Calculations on the 13 O atoms (those within 4 Å of the defect) at an O vacancy (charge 0; the missing O was bonded to 2 In and 1 Ga; nearest metals Ga at 1.2 Å, In at 1.8 Å, In at 2.6 Å, Ga at 3.3 Å and Zn at 3.6 Å) in low-density a-InGaZnO₄ (ρ = 5.53 g/cm³) with DFT (r2SCAN) (remark: not checked against measurements; a learned potential made the glass) yield a mean initial-state O 1s binding-energy shift (relative to the same atoms without the defect) of -0.15 eV.